First-principles data

Q: What does r2SCAN+D3(BJ) give for ordered Na1.5Li0.5BF5 (C2/m, #12) (remark: doubtful: it includes the strain energy of another functional's geometry)?
A: The formation enthalpy is -3.11 eV per atom.

Task: estimate the PET-OMAD-S (machine-learned potential) result for Sr2Ir (Fm-3m).
Answer: formation enthalpy -0.02 eV per atom

Q: What does HSE06 give for Al1 As3 B3 Sb1 (Pm, #6)?
A: The formation enthalpy is 0.01 eV per atom.

Task: estimate the r2SCAN result for B1 Hf2 Te1 (R-3m, #166).
Answer: formation enthalpy -0.80 eV per atom

Task: estimate the AM05 result for InZn2 (I4/mmm).
Answer: formation enthalpy 0.14 eV per atom

Task: estimate the vdW-DF-cx result for Hf2 S5 Se1 Ti1 (Cm, #8) (remark: doubtful: it includes the strain energy of another functional's geometry).
Answer: formation enthalpy -1.67 eV per atom

Task: estimate the r2SCAN result for Au1 Pt1 Ti2 (Cmmm, #65).
Answer: formation enthalpy -0.66 eV per atom

Task: estimate the r2SCAN result for Ge3 Mg1 Zn2 (Cmmm, #65).
Answer: formation enthalpy 0.20 eV per atom